Computed values

When hexagonal La<sub>2</sub>O<sub>2</sub>S in P-3m1 (-1.2% biaxial strain in the (11-20) plane) is calculated with HSE06@PBE, the calculated smallest direct gap is 4.891 eV.
We ran r2SCAN on GaAl<sub>5</sub>P<sub>3</sub>As<sub>3</sub> in P3m1 (-2% biaxial strain in the (0001) plane) and found that its calculated smallest direct gap is 2.241 eV.
When NaBiTe<sub>2</sub> in I4<sub>1</sub>/amd (+4.5% shear strain between [110] and [001]) is calculated with HSE06 (remark: doubtful: the cells may differ in a second way, such as a distortion that only some of them made, so their differences needn't come from the stated change), the calculated smallest direct gap is 1.041 eV.
When a sheet of As is calculated with LDA, the calculated smallest direct gap is 2.206 eV.
We ran HSE06@PBE on B<sub>4</sub>N<sub>3</sub>P in Cm (+1.5% biaxial strain in the (001) plane) and found that its calculated smallest direct gap is 3.090 eV.
We ran HSE03 on AlVO<sub>4</sub> in P6<sub>3</sub>mc and found that its calculated smallest direct gap is 4.490 eV.
We ran HSE06@PBE on LiAlSn2O6 in R3 (+2.4% biaxial strain in the (0001) plane, other dimensions held) and found that its calculated smallest direct gap is 3.925 eV.
When cristobalite-like BPO<sub>4</sub> (+0.75% biaxial strain in the (001) plane) is calculated with r2SCAN, the calculated smallest direct gap is 8.396 eV.
When Mg<sub>2</sub>CdZnO<sub>4</sub> in Pm is calculated with PBE, the calculated smallest direct gap is 1.199 eV.
We ran PBE on PbSc<sub>2</sub>B<sub>2</sub>S<sub>7</sub> in R32 and found that its calculated smallest direct gap is 2.243 eV.
When Li<sub>4</sub>Cl<sub>3</sub>Br in C2/m (+2.4% biaxial strain in the (010) plane, other dimensions held) is calculated with PBE0@PBE, the calculated smallest direct gap is 7.291 eV.
When LiInBr<sub>4</sub> in Cmmm is calculated with GW (G0W0@PBE), the calculated smallest direct gap is 3.136 eV.
We ran r²SCAN+rVV10 on MgCdPb<sub>2</sub>O<sub>4</sub> in P4mm (at 2 GPa) and found that its calculated smallest direct gap is 1.653 eV.
We ran LDA on Hf<sub>3</sub>Ge<sub>3</sub>N<sub>8</sub> in P-6 and found that its calculated smallest direct gap is 1.558 eV.
We ran AM05 on GeSi<sub>2</sub>O<sub>6</sub> in C222 and found that its calculated smallest direct gap is 4.894 eV.
We ran HSE03 on Zr3Hf3N8 in Imm2 and found that its calculated smallest direct gap is 1.722 eV.